Computed values

At the r²SCAN+SOC level, the (11-20) surface of SrIrCuZn (R3m) (6.4 Å film) shows a surface energy per unit area of 1.2 J/m^2.

At the r2SCAN level, zirconium substituting for niobium (ZrNb) (next to 12 Nb, 1 Pd and 1 W) in Nb6WPd (#139) (1 in every 24 substituted) shows an energy of substitution of 0.4 eV.

According to PBEsol, Y3Ge2Si2 (P-1) has a theoretical Eg of 0.0 eV.

According to MACE-MPA-0 (machine-learned potential), a neutral Ge interstitial in Ca2FeIr4Ge3 (P-4m2) (30-atom cell, from the pure elements) (remark: not the ground state) has a formation energy E_f of 1.3 eV.